formula & symmetry & case & functional & result \\
\hline
wurtzite magnesium selenide & P6$_{3}$mc & shear strain of +5.4% between the [0001] and [11$\bar{2}$0] directions & WC & hole mass (harmonic mean over directions) 0.519 m_e \\
Cd1 In4 O8 Zn1 & F$\bar{4}$3m & - & HSE06@PBE & computed smallest direct gap 2.462 eV \\